DFT results

crystal & theory & remark & ε$_d$ − E$_F$ of surface-layer W [eV] \\
\hline
W(110) with Ge in a quarter of its top layer & r2SCAN+rVV10 & the added element's arrangement is assumed & -0.05 \\
pseudomorphic W bilayer on the Mo(110) surface & r2SCAN+rVV10 & the added element's arrangement is assumed & -0.01 \\